Computed values

r2SCAN gives Cu4Ni2Sr3P6 (space group Immm, orthorhombic) a formation enthalpy of -0.7 eV/atom. r2SCAN+U gives Mn2CaF6 (space group P42/mnm, tetragonal) a formation enthalpy of -3.4 eV/atom. r2SCAN predicts that thiospinel Ti2CuS4 (space group Fd-3m, cubic) has a formation enthalpy of -1.4 eV/atom. HSE06 gives CaFe2O4-type La2BaO4 a formation enthalpy of -3.2 eV/atom. As measured, MnB2 (P6/mmm) has a formation enthalpy of -94.1 kJ/mol, or -0.325 eV/atom (hexagonal, 298.15 K). r2SCAN predicts that AlB2-type MnB2 has a formation enthalpy of -0.3 eV/atom. r2SCAN predicts that IrMn3Sc2 (space group C2/m, monoclinic) has a formation enthalpy of -0.5 eV/atom. r2SCAN+rVV10 gives Sc2AsSe (space group P63/mmc, hexagonal) a formation enthalpy of -1.8 eV/atom. r2SCAN predicts that LaPtSb (space group F-43m) has a formation enthalpy of -1.3 eV/atom. r2SCAN gives RaSiO3 (space group P-1) a formation enthalpy of -3.1 eV/atom. r2SCAN+rVV10 predicts that Cd4TeSeS2 (space group I-4, tetragonal) has a formation enthalpy of -0.7 eV/atom. r2SCAN gives CoNi (space group Fd-3m) a formation enthalpy of 0.0 eV/atom. r2SCAN predicts that AlCoFe4 (space group P3m1, trigonal) has a formation enthalpy of -0.2 eV/atom. r2SCAN gives Hg8Ba (space group C2/m, monoclinic) a formation enthalpy of -0.2 eV/atom. r2SCAN predicts that Ir2YP (space group I41/amd, tetragonal) has a formation enthalpy of -1.1 eV/atom. r2SCANh gives WMnLi2O6 (space group R3, rhombohedral) a formation enthalpy of -2.2 eV/atom. r2SCAN predicts that Li5IrZn2 (space group R-3m) has a formation enthalpy of -0.2 eV/atom.